r²SCAN predicts that a Zn atom (bonded to 5 O at 1.91 to 2.45 Å) in melt-quenched amorphous InGaZnO₄ (quench rate 3 K/ps) (pristine structure from quench run 1) (remark: such values missed their lab check; a learned potential made the glass; the sign means little, as η is near 1) has a ⁶⁷Zn NQCC (C_Q) of 18.6 MHz and a quadrupolar asymmetry parameter ηQ of 0.99. RPBE//rev-vdW-DF2 gives Al(N(CH3)2)(C2H5)2 adsorbed on Al-terminated Al3Ti(110) (remark: the same calculation in rev-vdW-DF2 missed its lab check; some starts fell apart, so it may be short-lived) an adsorption energy E_ads (negative = bound) of -0.44 eV and a formation energy relative to Al(s), CH₄(g), NH₃(g) and H₂(g) of 4.89 eV. HISS gives an interstitial O2 molecule in amorphous In-Ga oxide (In:Ga = 1:1) (at a site beside a void where it rests at charge 0 as a triplet O2 molecule, with O bonded to no metal, and O bonded to no metal, Fermi level at the conduction band minimum, against O2 gas) (remark: a learned potential made the glass; not checked against measurements, and a related check on crystals missed; without dispersion; one site in one model) a formation energy at charge 0 of 1.12 eV, a formation energy at charge -1 of 0.04 eV and a formation energy at charge -2 of -1.42 eV. r2SCAN+rVV10 gives O3 adsorbed on bare α-MoO3(010) (coverage 0.77 per nm², intact) a net Bader charge of the adsorbate of 0.00 e and an adsorption-induced vacuum level shift of -0.18 eV. transition-state theory on r2SCAN+rVV10 gives the reaction HfCl4 → HfCl3* + Cl* at a full inhibitor layer of acetylacetone (enol) (bound by Hacac → C5H7O2* + ½ H2; 3.4 per nm²), less one molecule per cell, on bare TiN(100) surface (in-plane cell area 1.78 nm², pressure of the gas 10 Pa) (remark: not checked against measurements; from a constrained structure, not a true saddle; the rate leaves out the wait in a deeper state, so may be far too fast; the top may be a constrained point on the way into the layer; with estimated vibrations) a log10(net TOF / s⁻¹) at 150 °C, without competing reactions of 4.2, a log10(net TOF / s⁻¹) at 250 °C, without competing reactions of 4.1 and a log10(net TOF / s⁻¹) at 350 °C, without competing reactions of 4.1. HSE06 on r2SCAN geometries predicts that a Zn atom (neighbours O at 1.92, 1.97 and 1.98 Å; nearest metal Zn at 2.99 Å; 1.75 Å from the defect) at an O vacancy (charge +1; the missing O was bonded to 1 Ga and 2 Zn; nearest metals Zn at 1.8 Å, Ga at 1.8 Å, Ga at 2.8 Å, Zn at 2.9 Å and Zn at 3.4 Å) in amorphous phase of In-Ga-Zn-O with 1:3:6 cation stoichiometry (remark: a learned potential made the glass; it may ionize in a larger cell; this form is never the stable one in HSE06) has a s-orbital spin population in the atom's PAW sphere of 0.057 electrons, a p-projected spin density integrated over the atomic PAW sphere of 0.046 electrons and a d-orbital spin population in the atom's PAW sphere of 0.002 electrons. r2SCAN ΔSCF on r2SCAN+rVV10 geometries gives a surface Ir atom (bonded to 9 Ir, and to Si of the adsorbate; 0.1 Å above the adsorbate-free surface's top heavy atom; one of 3 alike) beside reacted Si2Cl6 (split into Cl2Si (on Ir), Cl3Si (on Ir) and Cl (on Ir)) on Ir(111) (clean surface) (adsorbate coverage of 0.98 per nm²) (remark: its lab check passed, but had no case like this; other products may be lower) an Ir 4f7/2 core-level binding energy relative to EF (calibrated against one experimental peak) of 60.47 eV, a binding energy offset of the iridium 4f7/2 photoemission peak from the substrate's own peak of -0.34 eV, an Ir 4f7/2 XPS shift due to initial-state effects, measured from the substrate's own peak of -0.51 eV and a final-state (screening) contribution to the Ir 4f7/2 binding energy shift from the substrate line of 0.17 eV. LAK on r2SCAN geometries gives an O atom (neighbours Ga at 1.86 Å (which has 3 O), Zn at 2.00 Å (4 O), Zn at 2.10 Å (5 O), In at 2.19 Å (5 O); 2.54 Å from the defect) at an O vacancy (charge +1; the missing O was bonded to 2 Ga and 1 Zn; nearest metals Ga at 1.8 Å, Ga at 1.8 Å, Zn at 2.1 Å, Ga at 2.9 Å and Zn at 3.5 Å) in amorphous phase of In-Ga-Zn-O with 1:3:2 cation stoichiometry (remark: not checked against measurements; a learned potential made the glass; this form is never the stable one in HSE06) a contact hyperfine parameter for O-17 of -33.7 MHz, a ¹⁷O HFC tensor principal value of least magnitude of -19.7 MHz, a ¹⁷O hyperfine principal value (intermediate in magnitude) of -20.0 MHz and a principal ¹⁷O HFCC (largest in magnitude) of -61.3 MHz. B2GP-PLYP-D3(BJ)//ωB97X-D3(BJ) gives the gas-phase dissociative ionization e⁻ + HfH(NMe2)3 → Hf(NMe2)3⁺ + H + 2 e⁻ (remark: not checked against measurements) a thermodynamic threshold energy at 0 K of 8.68 eV. transition-state theory with Eckart tunneling on PW6B95-D3(BJ)//ωB97X-D3(BJ) gives the gas-phase ligand exchange TiCpCl3 + Al(CH3)3 → Ti(CH3)CpCl2 + Al(CH3)2Cl (remark: not checked against measurements; overstated, as the saddle lies below the reactants) a common logarithm of the high-pressure limiting rate coefficient in cm³ molecule⁻¹ s⁻¹ at 100 °C of -16.5, a common logarithm of the high-pressure limiting rate coefficient in cm³ molecule⁻¹ s⁻¹ at 200 °C of -16.5, a common logarithm of the high-pressure limiting rate coefficient in cm³ molecule⁻¹ s⁻¹ at 300 °C of -16.5 and a common logarithm of the high-pressure limiting rate coefficient in cm³ molecule⁻¹ s⁻¹ at 400 °C of -16.5. harmonic transition-state theory on rev-vdW-DF2 gives the reaction MoO(PhEt)* → Mo(PhEt)* + O* on Mo(111) (PhEt: ethylbenzene) (remark: this method missed its lab check on barriers) a log10 kf(200 °C) in s⁻¹ of 4.8, a log10 kf(300 °C) in s⁻¹ of 6.3, a log10 kf(400 °C) in s⁻¹ of 7.4 and a log₁₀(k_−1/s⁻¹), reverse step, per site with θ = 1 for each reacting adsorbate, T = 300 °C of 6.0. HSE06 predicts that the Σ21 (4-21)[11-2] symmetric tilt grain boundary in diamond-cubic Si (remark: from thin grains and few k-points, so it can be tenths of an eV off) has a calculated Eg of 1.52 eV, a highest occupied level relative to the bulk valence band maximum of -0.08 eV and an energy of the lowest empty state relative to the bulk conduction-band edge of 0.31 eV. transition-state theory on PBEsol with r2SCAN+rVV10's prefactor gives one Cu adatom on surface-alloyed Ru(0001) (top-layer atomic ratio Cu:Ru = 1:3) (remark: not checked against measurements; the added element's arrangement is assumed) a surface-diffusion hop rate per path, lowest-barrier direction, 25 °C of 2.7e+08 s⁻¹, a surface-diffusion hop rate per path, lowest-barrier direction, 100 °C of 1.6e+09 s⁻¹, a surface-diffusion hop rate per path, lowest-barrier direction, 250 °C of 1.2e+10 s⁻¹ and a surface-diffusion hop rate per path, lowest-barrier direction, 400 °C of 3.8e+10 s⁻¹. HSE06 on r2SCAN geometries gives a Ga atom (with a share of the trapped electrons; neighbours O at 1.90, 1.95 and 1.95 Å; nearest metal Ga at 2.50 Å; 1.09 Å from the defect) at an O vacancy holding one H (charge -1; as H on metal; the missing O was bonded to 2 Ga and 2 Zn; nearest metals Ga at 1.1 Å, Ga at 1.7 Å, Zn at 2.5 Å, Ga at 3.2 Å and Zn at 3.4 Å) in amorphous oxide of Ga and Zn in the atomic ratio 2:1 (remark: such values missed their lab check; a learned potential made the glass; metals trap two of the electrons, and in HSE06 such forms are almost never as stable as charge +1; includes a lasting rearrangement of the glass) a ⁷¹Ga C_Q of -27.0 MHz and a quadrupolar asymmetry parameter ηQ of 0.61. RPBE//r2SCAN+rVV10 gives the etch step *CoCl + *Cl → CoCl2(g) (the Co is an adatom, and takes Cl from the terrace) on Co(0001) bearing 7.1 terrace Cl per nm² (0.84 nm² surface cell) (remark: not checked against measurements; the open-shell product is less sure) an energy change of reaction through to fully separated products of 0.70 eV and an E_des of the product from its lowest-energy adsorbed state found of 0.91 eV. HSE06 predicts that interstitial Cr in HfO2 (Pca21) (remark: a lower state may be missing; this method missed its lab check on levels) has an E_ZPL (hole capture, initial charge +2) of 3.66 eV, a Franck–Condon shift for hole capture at charge +2 of 1.12 eV, a ⟨ħω⟩ (h⁺ capture, initial q = +2) of 65 meV, a classical hole capture barrier from the configuration coordinate diagram (initial charge +2) of 1.43 eV, a luminescence band maximum for radiative capture of a hole by the defect with charge +2 of 2.54 eV and an emission linewidth at 300 K for hole capture by the +2 charge state of 0.69 eV.